Computed values

Formula  Space group  Case  Theory  Remark  Result
PtAuO2  P2/m  -2% uniaxial strain along [001]  HSE06  -  density of states N(E) averaged over approximately E_F ± 0.2 eV 0.089 states/eV per atom
Zr6AlCrO2  Amm2  8 GPa  HSE06  -  density of states N(E) averaged over approximately E_F ± 0.2 eV 0.497 states/eV per atom
TaNi2Al3  P4/mmm  -  r2SCAN  -  density of states N(E) averaged over approximately E_F ± 0.2 eV 0.365 states/eV per atom
NbRh4Al5  P4/mmm  -  LDA  -  density of states N(E) averaged over approximately E_F ± 0.2 eV 0.312 states/eV per atom
PbHgTe2  Amm2  4 GPa  r2SCAN  -  density of states N(E) averaged over approximately E_F ± 0.2 eV 0.394 states/eV per atom; Fermi velocity averaged over the Fermi surface 4.967 10⁵ m/s
AgAu2Pb  Cmc21  -2.25% biaxial strain in the (100) plane  PBEsol  doubtful  density of states N(E) averaged over approximately E_F ± 0.2 eV 0.398 states/eV per atom; strain energy E_s 1.309 meV per atom
Mg3Pd4Ga2  P-3m1  under biaxial strain of -2.4% in the (0001) plane  r2SCAN  -  density of states N(E) averaged over approximately E_F ± 0.2 eV 0.342 states/eV per atom; average in-plane normal stress (+ tensile, − compressive) -6.436 GPa
NbMo  Cmmm  -  HSE06  -  density of states N(E) averaged over approximately E_F ± 0.2 eV 0.528 states/eV per atom; Fermi velocity averaged over the Fermi surface 8.753 10⁵ m/s
PdCu4Ag  F-43m  on the lattice of PdCu4In  rMS-RPBEl  -  density of states N(E) averaged over approximately E_F ± 0.2 eV 0.412 states/eV per atom
Ca3Mg  Cmcm  uniaxially strained by +1.5% along [001], zero transverse strain  MS-B86bl  -  density of states N(E) averaged over approximately E_F ± 0.2 eV 1.119 states/eV per atom
HfMo3N2  P4mm  -  rSCAN  -  density of states N(E) averaged over approximately E_F ± 0.2 eV 0.460 states/eV per atom
BaLaRu2O6  P4/mmm  fixed BaLaFe2O6 cell  PBEsol  -  density of states N(E) averaged over approximately E_F ± 0.2 eV 0.767 states/eV per atom